* amorphous HfO2 with 6.7 OH per 100 Å² of surface, GaCl3 adsorbed on a full inhibitor layer of (dimethylamino)trimethylsilane (bound by SiMe3(NMe2) + H* → SiC3H9* + C2H7N; 2.5 per nm²), 1.19 nm² supercell: transition-state theory on ωB97M-V//r2SCAN+rVV10 (remark: not checked against measurements; one patch of a glass that a learned potential made; with estimated vibrations) Arrhenius activation energy of molecular desorption at 250 °C 2.03 eV, log10 k_des (k_des in s⁻¹) for desorption of the intact molecule at 150 °C -6.0, log10 k_des (k_des in s⁻¹) for desorption of the intact molecule at 250 °C -1.4, log10 k_des (k_des in s⁻¹) for desorption of the intact molecule at 350 °C 1.8
* bare W(110) surface, WF6 adsorbed, 1.13 nm² supercell: transition-state theory on r2SCAN+rVV10 (remark: a lower, reacted state exists) Arrhenius activation energy of molecular desorption at 250 °C 2.09 eV, log10 of the desorption prefactor of the molecularly adsorbed species in s⁻¹ at 250 °C 17.0, log10 k_des (k_des in s⁻¹) for desorption of the intact molecule at 150 °C -7.9, log10 k_des (k_des in s⁻¹) for desorption of the intact molecule at 250 °C -3.2, log10 k_des (k_des in s⁻¹) for desorption of the intact molecule at 350 °C 0.1, log10 k_des (k_des in s⁻¹) for desorption of the intact molecule at 450 °C 2.4